| Formula | System | Method | Remark | Initial-state ΔBE(Zn 1s) vs. the Zn mean in the defect-free film [eV] | Initial-state ΔBE(Zn 1s) vs. the same atom without the defect [eV] |
|---|---|---|---|---|---|
| amorphous In-Zn oxide (In:Zn = 1:5) | Zn atom (bonded to 4 O; 3.37 Å from the defect) at an O vacancy with one H 2.7 Å away (charge -1; as H on metal; the missing O was bonded to 4 Zn; the metals nearest to the vacant site are Zn at 1.6 Å, Zn at 1.7 Å, Zn at 1.7 Å, Zn at 2.8 Å and Zn at 3.1 Å) | r²SCAN | not checked against measurements; a learned potential made the glass; metals trap two of the electrons, and in HSE06 such forms are almost never as stable as charge +1; without the cell's charged background, about 0.2 eV higher per unit of positive charge; with the core hole its sign may differ | -0.12 | 0.12 |
| indium zinc oxide (amorphous, 1 In per 2 Zn) | Zn atom (bonded to 4 O; 2.33 Å from the defect) at an O vacancy with one H 2.6 Å away (charge -1; as H on metal; the missing O was bonded to 2 In and 1 Zn; the metals nearest to the vacant site are Zn at 1.7 Å, In at 1.7 Å, In at 1.9 Å, In at 3.2 Å and Zn at 3.7 Å) | r²SCAN | not checked against measurements; a learned potential made the glass; metals trap two of the electrons, and in HSE06 such forms are almost never as stable as charge +1; without the cell's charged background, about 0.2 eV higher per unit of positive charge; with the core hole its sign may differ | 0.01 | 0.23 |
| amorphous InGaZnO4 (a-InGaZnO4) | Zn atom (bonded to 4 O; 3.09 Å from the defect) at an O vacancy with one H 2.4 Å away (charge -1; as H on metal; the missing O was bonded to 3 In and 1 Ga; the metals nearest to the vacant site are Ga at 1.4 Å, In at 1.9 Å, In at 2.1 Å, In at 2.5 Å and Ga at 3.4 Å) | r²SCAN | not checked against measurements; a learned potential made the glass; it may ionize in a larger cell; metals trap two of the electrons, and in HSE06 such forms are almost never as stable as charge +1; without the cell's charged background, about 0.2 eV higher per unit of positive charge; with the core hole its sign may differ | -0.04 | 0.06 |
| gallium zinc oxide (amorphous, 1 Ga per 1 Zn) | Zn atom (bonded to 5 O; 3.73 Å from the defect) at an O vacancy holding two H (charge 0; as two H on metals; the missing O was bonded to 2 Ga and 1 Zn; nearest metals Ga at 1.8 Å, Zn at 2.0 Å, Zn at 3.0 Å, Zn at 3.1 Å and Ga at 3.2 Å) | r²SCAN | not checked against measurements; a learned potential made the glass; includes a lasting rearrangement of the glass; with the core hole its sign may differ | -0.22 | 0.01 |
| gallium zinc oxide (amorphous, 2 Ga per 1 Zn) | Zn atom (bonded to 4 O; 2.81 Å from the defect) at an O vacancy holding two H (charge +2; as one H on metal and a hydroxyl; the missing O was bonded to 2 Ga and 2 Zn; nearest metals Ga at 1.7 Å, Ga at 2.3 Å, Zn at 2.4 Å, Zn at 2.5 Å and Ga at 3.5 Å) | r²SCAN | not checked against measurements; a learned potential made the glass; without the cell's charged background, about 0.2 eV higher per unit of positive charge; with the core hole its sign may differ | -0.26 | 0.28 |
| a-InGaZnO (In:Ga:Zn = 1:1:4) | Zn atom (bonded to 5 O; 3.80 Å from the defect) at interstitial H (charge -1; as a hydroxyl; nearest metals Zn at 2.5 Å, Zn at 2.7 Å, Zn at 2.8 Å, Zn at 2.8 Å and Ga at 3.0 Å) | r²SCAN | not checked against measurements; a learned potential made the glass; metals trap two of the electrons, and in HSE06 such forms are almost never as stable as charge +1; without the cell's charged background, about 0.2 eV higher per unit of positive charge; with the core hole its sign may differ | -0.18 | 0.03 |
| indium zinc oxide (amorphous, 1 In per 1 Zn) | Zn atom (bonded to 3 O; to 4 O without the defect; 1.67 Å from the defect) at an O vacancy (charge 0; the missing O was bonded to 1 In and 2 Zn; nearest metals Zn at 1.4 Å, Zn at 1.7 Å, In at 1.9 Å, Zn at 3.4 Å and Zn at 3.5 Å) | r²SCAN | not checked against measurements; a learned potential made the glass; with the core hole its sign may differ | 0.95 | 1.01 |
| gallium zinc oxide (amorphous, 1 Ga per 2 Zn) | Zn atom (neighbours O at 1.90, 1.95 and 2.06 Å; H at 1.66 Å; nearest metal Zn at 2.92 Å; 1.66 Å from the defect) at interstitial H (charge -1; as H on metal; nearest metals Zn at 1.7 Å, Ga at 1.7 Å, Zn at 2.7 Å, Zn at 3.0 Å and Zn at 3.1 Å) | r²SCAN | not checked against measurements; a learned potential made the glass; usually not the lowest form at this charge; without the cell's charged background, about 0.2 eV higher per unit of positive charge; with the core hole its sign may differ | 0.12 | 0.14 |